Simulation summary

At the level of a collision-limit estimate on PBE0-D3(BJ), the gas-phase reaction AuMe3(NCMe) → AuMe3 + MeCN (NCMe: acetonitrile) (remark: not checked against measurements) shows an upper bound on log10(k∞/s⁻¹) at 200 °C of 8.4, an upper bound on log10(k∞/s⁻¹) at 300 °C of 10.0 and an upper bound on log10(k∞/s⁻¹) at 400 °C of 11.1. According to PBEsol at r2SCAN's lattice, Be on Ga's site next to S on N's site in wurtzite GaN in P63mc (charge 0, Cs symmetry, local vibrational mode: the highest of 5, in a phonon gap) (remark: its lab check passed, but had no case like this) has a mode frequency (harmonic) of 452 cm⁻¹.